Computed values

V_Ga near the SiO<sub>2</sub>/GaN interface on the polar faces of GaN, Ga-face GaN(0001)/SiO<sub>2</sub>, interface no. 1, 3.3 Å on the GaN side by HSE06 (remark: one site in one model; this method missed its lab check) => transition level above valence band of GaN (0/-1) 1.10 eV, transition level above valence band of GaN (-1/-2) 1.66 eV, transition level above valence band of GaN (-2/-3) 2.19 eV
Al<sub>2</sub>O<sub>3</sub>/GaN(0001) with Ga_Al near the interface, interface 2 between GaN (N face, (000-1)) and amorphous Al<sub>2</sub>O<sub>3</sub>, 4.9 Å into the Al<sub>2</sub>O<sub>3</sub>, 5 O nearest neighbours by HISS (remark: one site in one model; one charge is only metastable; the glass itself may hold the carrier; includes a wider rearrangement of the stack; not converged with the cell's size; the same calculation in HSE06 missed its lab check) => transition level above valence band of GaN (0/-2) 4.80 eV
V_Ga-H complex near the interface of Al<sub>2</sub>SiO<sub>5</sub> on GaN(0001), Ga-face GaN(0001)/Al<sub>2</sub>SiO<sub>5</sub>, interface no. 1, 3.5 Å on the GaN side by TASK (remark: one site in one model; a metastable level in HSE06; the defect moves or rebonds away from this site; includes a wider rearrangement of the stack; a broken-symmetry spin state; the same calculation in HSE06 missed its lab check) => transition level above valence band of GaN (+2/+1) 1.90 eV
Si dangling bond with three N back-bonds and added SH near the Si<sub>3</sub>N<sub>4</sub> interface on the polar faces of GaN, N-face (000-1) GaN/a-Si<sub>3</sub>N<sub>4</sub> interface 2, 1.0 Å into the Si<sub>3</sub>N<sub>4</sub> by HSE06 (remark: one site in one model; a lower structure may be missing; the passivant also bonds to other atoms; the passivant doesn't stay bonded at the defect; the defect moves or rebonds away from this site; a nearby site is lower; a lower state of another sort isn't counted; this method missed its lab check) => transition level above valence band of GaN (+2/0) 2.29 eV